Computed values

- InGaZnO4 (amorphous, low density, 5.53 g/cm³), O atom (bonded to 2 In and 1 Zn; 3.63 Å from the defect) at an O vacancy (charge +2; the missing O was bonded to 2 Ga and 3 Zn; nearest metals Zn at 2.1 Å, Ga at 2.2 Å, Zn at 2.4 Å, Zn at 2.4 Å and Ga at 2.8 Å): LAK on r²SCAN geometries (remark: such values missed their lab check; a learned potential made the glass; includes a lasting rearrangement of the glass) ¹⁷O quadrupolar coupling constant C_Q 4.55 MHz
- amorphous In-Ga-Zn oxide (In:Ga:Zn = 1:1:2), O atom (bonded to 2 Ga and 1 Zn; 3.13 Å from the defect) at interstitial H (charge +1; as a hydroxyl; nearest metals Ga at 2.4 Å, Zn at 2.6 Å, Zn at 2.8 Å, Ga at 2.8 Å and In at 3.0 Å): LAK on r²SCAN geometries (remark: such values missed their lab check; a learned potential made the glass) ¹⁷O quadrupolar coupling constant C_Q -3.92 MHz
- amorphous phase of In-Ga-Zn-O with 2:2:1 cation stoichiometry, O atom (bonded to 2 In, 1 Ga and 1 Zn at 1.86 to 2.50 Å), pristine, quenched model 8: HSE06 on r²SCAN geometries (remark: such values missed their lab check; a learned potential made the glass) ¹⁷O quadrupolar coupling constant C_Q 6.10 MHz
- amorphous phase of In-Ga-Zn-O with 4:1:1 cation stoichiometry, O atom (bonded to 3 In; to 4 In without the defect; 2.83 Å from the defect) at interstitial H (charge -1; as a hydroxyl; nearest metals In at 2.6 Å, In at 2.6 Å, Zn at 2.7 Å, In at 2.8 Å and In at 2.8 Å): HSE06 on r²SCAN geometries (remark: such values missed their lab check; a learned potential made the glass; metals trap two of the electrons, and in HSE06 such forms are almost never as stable as charge +1; the sign means little, as η is near 1) ¹⁷O quadrupolar coupling constant C_Q -3.88 MHz
- amorphous phase of In-Ga-Zn-O with 2:1:1 cation stoichiometry, O atom (neighbours Zn at 1.89 Å (which has 3 O), Zn at 1.99 Å (4 O), In at 2.16 Å (4 O), In at 2.28 Å (6 O); 2.69 Å from the defect) at an O vacancy (charge 0; the missing O was bonded to 2 In and 2 Zn; nearest metals Zn at 1.6 Å, In at 1.9 Å, In at 2.2 Å, Zn at 2.4 Å and In at 3.5 Å): LAK on r²SCAN geometries (remark: such values missed their lab check; a learned potential made the glass) ¹⁷O quadrupolar coupling constant C_Q 1.89 MHz, ηQ 0.59
- Ga2O3 in the amorphous state, O atom (bonded to 3 Ga; 2.92 Å from the defect) at interstitial H (charge -1; as H on metal; nearest metals Ga at 1.7 Å, Ga at 1.8 Å, Ga at 2.6 Å, Ga at 3.2 Å and Ga at 3.4 Å): r2SCAN meta-GGA (remark: such values missed their lab check; a learned potential made the glass; usually not the lowest form at this charge) ¹⁷O quadrupolar coupling constant C_Q 6.51 MHz, ηQ 0.26
- amorphous phase of In-Ga-Zn-O with 2:1:2 cation stoichiometry, O atom (bonded to 1 In, 1 Ga and 1 Zn at 1.85 to 2.19 Å), pristine, quenched model 3: HSE06 on r²SCAN geometries (remark: such values missed their lab check; a learned potential made the glass) ¹⁷O quadrupolar coupling constant C_Q 4.54 MHz
- amorphous phase of In-Ga-Zn-O with 5:1:6 cation stoichiometry, O atom (bonded to 2 In and 2 Zn; 3.21 Å from the defect) at interstitial H (charge +1; as a hydroxyl; nearest metals Zn at 2.6 Å, Ga at 2.7 Å, Zn at 2.8 Å, Zn at 2.8 Å and In at 2.9 Å): HSE06 on r²SCAN geometries (remark: such values missed their lab check; a learned potential made the glass) ¹⁷O quadrupolar coupling constant C_Q 3.27 MHz
- amorphous phase of In-Ga-Zn-O with 4:2:3 cation stoichiometry, O atom (bonded to 3 In and 1 Zn at 2.12 to 2.23 Å), pristine, quenched model 1: HSE06 on r²SCAN geometries (remark: such values missed their lab check; a learned potential made the glass; the sign means little, as η is near 1) ¹⁷O quadrupolar coupling constant C_Q -2.16 MHz
- amorphous indium-gallium oxide (2:1 In:Ga), O atom (of a hydroxyl; neighbours Ga at 1.94 Å (which has 5 O), In at 2.33 Å (6 O), In at 2.62 Å (4 O); H at 1.012 Å; 1.01 Å from the defect) at interstitial H (charge -1; as a hydroxyl; nearest metals Ga at 2.4 Å, In at 2.5 Å, Ga at 2.6 Å, In at 2.6 Å and In at 2.7 Å): r2SCAN meta-GGA (remark: such values missed their lab check; a learned potential made the glass; metals trap two of the electrons, and in HSE06 such forms are almost never as stable as charge +1) ¹⁷O quadrupolar coupling constant C_Q 4.66 MHz, ηQ 0.34
- In2O3 in the amorphous state, O atom (neighbours In at 2.07 Å (which has 5 O), In at 2.23 Å (5 O), In at 2.23 Å (5 O), In at 2.45 Å (6 O); 2.59 Å from the defect) at interstitial H (charge -1; as H on metal; nearest metals In at 1.8 Å, In at 1.9 Å, In at 2.8 Å, In at 2.9 Å and In at 3.5 Å): HSE06 on r²SCAN geometries (remark: such values missed their lab check; a learned potential made the glass; usually not the lowest form at this charge) ¹⁷O quadrupolar coupling constant C_Q 2.09 MHz, ηQ 0.85
- amorphous In-Ga oxide (In:Ga = 1:5), O atom (bonded to 1 In and 2 Ga; 2.71 Å from the defect) at interstitial H (charge +1; as a hydroxyl; nearest metals Ga at 2.3 Å, Ga at 2.4 Å, Ga at 2.5 Å, Ga at 2.8 Å and Ga at 3.4 Å): HSE06 on r²SCAN geometries (remark: such values missed their lab check; a learned potential made the glass; includes a lasting rearrangement of the glass) ¹⁷O quadrupolar coupling constant C_Q 4.82 MHz
- amorphous gallium-zinc oxide (1:2 Ga:Zn), O atom (bonded to 4 Zn at 1.93 to 2.13 Å), pristine, quenched model 1: LAK on r²SCAN geometries (remark: such values missed their lab check; a learned potential made the glass) ¹⁷O quadrupolar coupling constant C_Q -2.01 MHz
- amorphous phase of In-Ga-Zn-O with 1:3:6 cation stoichiometry, O atom (bonded to 1 Ga and 3 Zn; 3.68 Å from the defect) at an O vacancy (charge 0; the missing O was bonded to 1 Ga and 2 Zn; nearest metals Zn at 1.6 Å, Ga at 1.6 Å, Zn at 2.2 Å, Zn at 2.6 Å and Ga at 3.3 Å): LAK on r²SCAN geometries (remark: such values missed their lab check; a learned potential made the glass; the sign means little, as η is near 1) ¹⁷O quadrupolar coupling constant C_Q 1.70 MHz
- amorphous indium-zinc oxide (1:1 In:Zn), O atom (bonded to 4 Zn; 3.12 Å from the defect) at interstitial H (charge -1; as a hydroxyl; nearest metals Zn at 2.2 Å, Zn at 2.4 Å, In at 2.6 Å, In at 2.6 Å and In at 2.7 Å): HSE06 on r²SCAN geometries (remark: such values missed their lab check; a learned potential made the glass; metals trap two of the electrons, and in HSE06 such forms are almost never as stable as charge +1; includes a lasting rearrangement of the glass) ¹⁷O quadrupolar coupling constant C_Q -2.68 MHz
- amorphous In-Ga-Zn oxide (In:Ga:Zn = 3:1:2), O atom (bonded to 4 In at 2.08 to 2.27 Å), defect-free, quenched sample 7: LAK on r²SCAN geometries (remark: such values missed their lab check; a learned potential made the glass) ¹⁷O quadrupolar coupling constant C_Q 4.12 MHz
- amorphous indium-gallium oxide (3:1 In:Ga), O atom (bonded to 2 In and 1 Ga; 2.58 Å from the defect) at an O vacancy holding two H (charge +2; as one H on metal and a hydroxyl; the missing O was bonded to 2 In and 2 Ga; nearest metals Ga at 2.0 Å, In at 2.2 Å, Ga at 2.2 Å, In at 2.7 Å and Ga at 3.4 Å): HSE06 on r²SCAN geometries (remark: such values missed their lab check; a learned potential made the glass) ¹⁷O quadrupolar coupling constant C_Q 5.49 MHz
- amorphous indium-zinc oxide (2:1 In:Zn), O atom (bonded to 2 In and 2 Zn at 1.96 to 2.24 Å), pristine, quenched model 2: HSE06 on r²SCAN geometries (remark: such values missed their lab check; a learned potential made the glass) ¹⁷O quadrupolar coupling constant C_Q -3.31 MHz
- amorphous In-Ga-Zn oxide (In:Ga:Zn = 3:1:1), O atom (bonded to 2 In, 1 Ga and 1 Zn at 1.91 to 2.24 Å) (the lower in coupling of 2 such), defect-free, quenched sample 1: HSE06 on r²SCAN geometries (remark: such values missed their lab check; a learned potential made the glass; the sign means little, as η is near 1) ¹⁷O quadrupolar coupling constant C_Q -1.96 MHz
- amorphous phase of In-Ga-Zn-O with 1:2:1 cation stoichiometry, O atom (bonded to 3 Zn at 1.89 to 1.94 Å), pristine, quenched model 3: HSE06 on r²SCAN geometries (remark: such values missed their lab check; a learned potential made the glass) ¹⁷O quadrupolar coupling constant C_Q 3.45 MHz
- amorphous indium-gallium oxide (1:2 In:Ga), O atom (bonded to 1 In and 3 Ga; 3.58 Å from the defect) at an O vacancy (charge 0; the missing O was bonded to 1 In and 2 Ga; nearest metals Ga at 1.6 Å, Ga at 1.7 Å, In at 2.2 Å, In at 3.3 Å and Ga at 3.5 Å): HSE06 on r²SCAN geometries (remark: such values missed their lab check; a learned potential made the glass) ¹⁷O quadrupolar coupling constant C_Q 4.89 MHz
- amorphous gallium-zinc oxide (2:1 Ga:Zn), O atom (bonded to 3 Ga at 1.85 to 1.97 Å), pristine, quenched model 2: r²SCAN with semicore states (remark: such values missed their lab check; a learned potential made the glass) ¹⁷O quadrupolar coupling constant C_Q 5.14 MHz
- amorphous In-Zn oxide (In:Zn = 5:1), O atom (bonded to 3 In; 3.55 Å from the defect) at interstitial H (charge +1; as a hydroxyl; nearest metals In at 2.4 Å, Zn at 2.5 Å, In at 2.6 Å, Zn at 2.9 Å and In at 3.2 Å): r2SCAN meta-GGA (remark: such values missed their lab check; a learned potential made the glass) ¹⁷O quadrupolar coupling constant C_Q 5.80 MHz, ηQ 0.82
- amorphous phase of In-Ga-Zn-O with 10:1:1 cation stoichiometry, O atom (bonded to 3 In and 1 Zn; 3.58 Å from the defect) at an O vacancy holding one H (charge -1; as H on metal; the missing O was bonded to 2 In and 1 Ga; nearest metals Ga at 2.0 Å, In at 2.7 Å, In at 3.0 Å, In at 3.1 Å and In at 3.4 Å): HSE06 on r²SCAN geometries (remark: such values missed their lab check; a learned potential made the glass; it may ionize in a larger cell; metals trap two of the electrons, and in HSE06 such forms are almost never as stable as charge +1; includes a lasting rearrangement of the glass) ¹⁷O quadrupolar coupling constant C_Q 3.69 MHz
- amorphous phase of In-Ga-Zn-O with 1:4:1 cation stoichiometry, O atom (bonded to 3 Ga; 3.38 Å from the defect) at an O vacancy (charge 0; the missing O was bonded to 1 In and 2 Ga; nearest metals Ga at 1.6 Å, Ga at 1.7 Å, In at 2.0 Å, Ga at 3.0 Å and Ga at 3.3 Å): LAK on r²SCAN geometries (remark: such values missed their lab check; a learned potential made the glass) ¹⁷O quadrupolar coupling constant C_Q 5.88 MHz
- amorphous phase of In-Ga-Zn-O with 1:1:4 cation stoichiometry, O atom (bonded to 4 Zn; 3.11 Å from the defect) at an O vacancy holding two H (charge 0; as two H on metals; the missing O was bonded to 1 Ga and 2 Zn; nearest metals Zn at 1.8 Å, Zn at 1.9 Å, Ga at 2.4 Å, Zn at 3.3 Å and Ga at 3.3 Å): r2SCAN meta-GGA (remark: such values missed their lab check; a learned potential made the glass; the sign means little, as η is near 1) ¹⁷O quadrupolar coupling constant C_Q -2.28 MHz, ηQ 0.92
- amorphous indium-zinc oxide (1:2 In:Zn), O atom (bonded to 2 In and 2 Zn at 2.07 to 2.17 Å), pristine, quenched model 1: LAK on r²SCAN geometries (remark: such values missed their lab check; a learned potential made the glass) ¹⁷O quadrupolar coupling constant C_Q 1.73 MHz
- amorphous gallium-zinc oxide (1:5 Ga:Zn), O atom (bonded to 1 Ga and 2 Zn; to 1 Ga and 3 Zn without the defect; 3.63 Å from the defect) at interstitial H (charge +1; as a hydroxyl; nearest metals Zn at 2.3 Å, Zn at 2.4 Å, Zn at 2.5 Å, Zn at 2.7 Å and Zn at 2.7 Å): LAK on r²SCAN geometries (remark: such values missed their lab check; a learned potential made the glass; includes a lasting rearrangement of the glass) ¹⁷O quadrupolar coupling constant C_Q 3.77 MHz